First-principles data

1. self-trapped holes (peroxide, charge state +2) in amorphous In-Zn-O (In:Zn = 2:1), on atoms within a few Å of an O site at the top of the valence band, originally bonded to Zn at 1.98 Å, Zn at 1.98 Å, In at 2.09 Å, In at 2.21 Å, Fermi level at the conduction band minimum, against the perfect film: DD-PBE0 (remark: a learned potential made the glass; not checked against measurements, and a related check on crystals missed; one site in one model) formation energy (charge +2) 2.98 eV
2. dissociation of adsorbed CH₃CH₂C into adsorbed CH₃CHC and H on Ru(101̄5): harmonic transition-state theory on rev-vdW-DF2 (remark: this method missed its lab check on barriers) log10 of the forward rate constant in s⁻¹ (200 °C) 9.1, log10 of the forward rate constant in s⁻¹ (300 °C) 9.7, log10 of the forward rate constant in s⁻¹ (400 °C) 10.1, log10 of the backward rate constant in s⁻¹ (300 °C, per site at unit coverages) 4.9
3. amorphous In-Ga mixed oxide with a molar In-to-Ga ratio of 1:5, Ga atom (bonded to 6 O at 1.91 to 2.24 Å), pristine structure from quench run 2: r2SCAN with semicore states (remark: such values missed their lab check; a learned potential made the glass) quadrupole coupling C_Q of ⁷¹Ga -12.1 MHz
4. bare TiN(100) surface, Si atom (bonded to N and 3 C) of intact adsorbed SiMe3(NMe2), adsorbed at an areal density of 0.86/nm²: r2SCAN on r2SCAN+rVV10 geometries Bader charge of Si (ground state) 2.84 e
5. SeEt2 adsorbed on hydroxylated α-Al2O3(0001), with 15.3 bridging OH per nm², coverage 0.73 × 10¹⁴ cm⁻², molecular state: rev-vdW-DF2//r2SCAN+rVV10 (remark: not checked against measurements) adsorption energy (negative if bound) -0.63 eV
6. 3C-SiC (space group F-43m), La on Si's site, neutral, 1 unpaired electron, 1e20 defects/cm³: HSE06 (partly with r2SCAN force constants) + T-matrix and Boltzmann transport (remark: the same calculation in r2SCAN missed its lab check; leaves out scattering by the defect's spin or reorientation; may not be converged in the phonon mesh; from a small supercell, whose images affect the defect strongly) lattice thermal conductivity at 300 K (with only the defect's mass change) 201 W/(m K), lattice thermal conductivity at 300 K (with only the defect's force-constant change) 201 W/(m K)
7. clean (0001) surface of cobalt, reaction Hf(NMe2)4 → C8H23HfN4* + H* (by C-H scission; Hf(NMe2)4 = tetrakis(dimethylamido)hafnium) at a full inhibitor layer of bis(dimethylamino)dimethylsilane (bound by SiMe2(NMe2)2 → SiC6H17N2* + ½ H2; 0.7 per nm²), 1.47 nm² periodic slab model: rev-vdW-DF2//r2SCAN+rVV10 (remark: not checked against measurements) transition-state energy (relative to the separated reactants) -0.22 eV, activation barrier (from the adsorbed state) 1.40 eV, reaction energy (from the separated reactants to the adsorbed products) -1.60 eV
8. initially clean Pt(111) after adsorption of 11.2 Cl atoms per nm², in-plane supercell area: 0.80 nm2: RPBE//r2SCAN+rVV10 (remark: a rebuilt layer, which a real surface needn't reach; r2SCAN+rVV10 missed its lab check on level shifts; r2SCAN+rVV10's magnetism here may be an artefact) work function 6.78 eV, change in work function from the unmodified surface 1.28 eV
9. α-cristobalite SiO₂(101) terminated by 4.9 non-geminal single silanol groups per nm², reaction O-H* + Hf(NEtMe)4 → O-Hf(NEtMe)3* + HNEtMe (first ligand exchange), 1.63 nm² simulation cell: r2SCAN+rVV10 (remark: other bonds change too) zero-point correction to the reaction energy (from the separated reactants to the separated products) 0.06 eV
10. hydroxylated monoclinic ZrO₂(1̄11) surface (4.5 bridging OH/nm²), surface Zr atom (bonded to 7 O; 2.0 Å below the surface's top heavy atom; one of 6 alike): r2SCAN on r2SCAN+rVV10 geometries Bader charge of Zr (ground state) 2.65 e, Bader charge of Zr (with the core hole, counting its charge) 2.71 e
11. free pair of neutral argon and krypton atoms, interaction energy as a fraction of the bare internuclear repulsion, lowest state identified: scalar-relativistic r2SCAN (remark: this method missed its lab check on noble gases' repulsion below 80 eV) screening function (3 Å apart) 5.9e-05, screening function (3.25 Å apart) 2.05e-05, screening function (3.5 Å apart) 4.48e-06
12. La-doped polar orthorhombic Hf₀.₅Zr₀.₅O₂ (Pca2₁) with La on 6.25% of cation sites and charge-compensating vacancies on 1.56% of O sites, (111) thin film under -2% biaxial strain, one quasirandom Hf₁₅Zr₁₅La₂O₆₃ supercell: LDA (remark: not checked against measurements) lattice constant a 5.176 Å, lattice constant b 4.990 Å, lattice constant c 5.040 Å
13. substrate-free Hf₀.₅Zr₀.₅O₂ film with a thickness of 5 cation layers, cut parallel to the (111) plane of the polar Pca21 crystal, both faces modified, each with 1 × (2 Cl replacing one O) per 45 Å² cell, Hf and Zr occupying alternate planes, polar along c: one-shot HSE06 on r2SCAN+rVV10 orbitals and geometries (remark: this method missed its lab check; it may have no barrier to the lower form; only metastable; the k-mesh can miss a band edge) ionisation energy (from the bulk band edge, polarization's positive face) 7.55 eV, ionisation energy (from the bulk band edge, polarization's negative face) 9.75 eV
14. amorphous InGaZnO_x (In/Ga/Zn molar ratio 10/1/1), O atom (bonded to 3 In; to 3 In and 1 Zn without the defect; 3.00 Å from the defect) at an O vacancy (charge 0; the missing O was bonded to 3 In; nearest metals In at 1.3 Å, In at 1.9 Å, In at 2.5 Å, In at 3.6 Å and In at 3.6 Å): r2SCAN (remark: not checked against measurements; a learned potential made the glass; includes a lasting rearrangement of the glass; with the core hole its sign may differ) initial-state O 1s binding-energy shift (relative to its element's mean in the defect-free film) -0.41 eV, initial-state O 1s binding-energy shift (relative to the same atom without the defect) -0.12 eV
15. electron-attachment-induced dissociation of gaseous SiF₄·THF into SiF₃·THF and a free F⁻ ion, thf: tetrahydrofuran: B2GP-PLYP-D3(BJ)//ωB97X-D3(BJ) (remark: not checked against measurements) thermochemical threshold energy at 0 K 3.46 eV
16. aqueous cleavage of the Si-O bond of Si(C3H7)(OH)2-OSiH3 (a cluster model of a low-k film or a silane's monolayer) by HF, associative pathway, 3 additional explicit waters, etchant concentration 1 mol/L: ωB97M-V/SMD//B3LYP-D4 (remark: this method missed its lab check; in ωB97M-V/SMD it lies below a neighboring minimum, so is no barrier from that side) Gibbs energy of the second transition state relative to the separated reactants (H transfer, 25 °C) 50.5 kJ/mol, Gibbs energy of the third transition state relative to the separated reactants (Si-O breaks, 25 °C) 44.8 kJ/mol
17. 2H-MoS₂, H-H pair (Hᵢ–Hᵢ), 2H stacking, cell parameters taken from experiment, defect charge 0: r2SCAN Bader charge of S (mean over 3 atoms 2.4 Å from the defect's centre) -0.62 e, Bader charge of S (mean over 3 atoms 2.5 Å from the defect's centre) -0.62 e, Bader charge of Mo (mean over 6 atoms 3.6 Å from the defect's centre) 1.24 e, Bader charge of S (mean over 2 atoms 4.0 Å from the defect's centre) -0.62 e, Bader charge of Mo (mean over 6 atoms 4.8 Å from the defect's centre) 1.24 e
18. amorphous Si3N4 with 4.3 F and 4.3 NH per nm², band of the N-H stretch of hydrogen-bonded NH bonded to two Si (one mode per cell), slab model with a cell area of 1.2 nm²: r2SCAN+rVV10 (remark: not checked against measurements; one small patch, and a learned potential made the glass) infrared intensity (per cell, field normal to the surface) 11 km/mol
19. an isolated pair of neutral Pd and In atoms, lowest electronic state found, spin-unrestricted: scalar-relativistic r2SCAN expectation value of S² (0.35 Å apart) 8.78, expectation value of S² (0.4 Å apart) 3.77, expectation value of S² (0.45 Å apart) 3.76, expectation value of S² (0.5 Å apart) 15.76, expectation value of S² (0.6 Å apart) 0.76, expectation value of S² (0.7 Å apart) 0.76
20. gas-phase dissociative electron attachment e⁻ + OsMe → Os + CH3⁻: r2SCAN-D4//ωB97X-D3(BJ) (remark: not checked against measurements) thermochemical threshold energy at 0 K 2.83 eV
21. the Al vacancy on Al-terminated CsCl-type RuAl(100), ideal cut, lowest-energy termination: r2SCAN + transition-state theory with r2SCAN vibrations (remark: this method missed its lab check on pure metals' adatoms; uses lower magnetic states in which it wasn't relaxed) log10 of the defect's own diffusion coefficient in cm²/s at 300 °C -15.5, log10 of the surface mass-transport diffusivity δD in cm³/s at 100 °C (stoichiometric crystal) -48.8, log10 of the surface mass-transport diffusivity δD in cm³/s at 300 °C (stoichiometric crystal) -34.7, log10 of the surface mass-transport diffusivity δD in cm³/s at 400 °C (stoichiometric crystal) -30.8
22. gaseous TiOCl⁻, triplet, anion of: chlorooxotitanium: r2SCAN-D4//ωB97X-D3(BJ) (remark: the singlet is spin-contaminated, so the true gap is probably about twice this) electronic energy of the singlet relative to the triplet 0.19 eV
23. diamond (C), Nb at a substitutional site (NbC), lowest-energy structure taken separately for each charge: HSE06 change in formation energy at a hydrostatic volume change of -1.5% (charge -1, Fermi level at the valence band top) 684 meV, change in formation energy at a hydrostatic volume change of +1.5% (charge -1, Fermi level at the valence band top) -670 meV, change in formation energy at -2% biaxial strain in the (001) plane in the most favourable orientation (charge -1, Fermi level at the valence band top) 1452 meV, change in formation energy at +2% biaxial strain in the (001) plane in the most favourable orientation (charge -1, Fermi level at the valence band top) -1827 meV, change in formation energy at -1% strain under uniaxial stress along [110] in the most favourable orientation (charge -1, Fermi level at the valence band top) 335 meV, change in formation energy at +1% strain under uniaxial stress along [110] in the most favourable orientation (charge -1, Fermi level at the valence band top) -459 meV
24. Ti-doped t-ZrO₂ (P42/nmc, 6.25% Ti on cation sites), film constrained in plane to the (111) net of the polar phase, biaxially strained by -1%, own lowest-energy orientation, alloy modeled by one Zr₃₀Ti₂O₆₄ SQS: r2SCAN+rVV10 (remark: this method missed its lab check) energy relative to the polar Pca21 film 13.0 meV per formula unit